formula  space group  system  method  result
magnesium aluminum oxide spinel  -  Ta_i  DFT-r2SCAN  Bader charge of the Ta atom in charge state +5 3.00 e; Bader charge of the Ta atom in charge state +4 2.53 e; Bader charge of the Ta atom in charge state +3 2.01 e; Bader charge of the Ta atom in charge state +2 1.45 e; Bader charge of the Ta atom in charge state +1 0.70 e; Bader charge of the Ta atom in charge state 0 0.11 e
Ga7AlAs8  F-43m  Ta_Ga, an ordered alloy, on the 4a site with 4 As neighbours at a mean 2.46 Å  DFT-r2SCAN  Bader charge of the Ta atom in charge state +2 1.56 e; Bader charge of the Ta atom in charge state +1 1.45 e; Bader charge of the Ta atom in charge state 0 1.29 e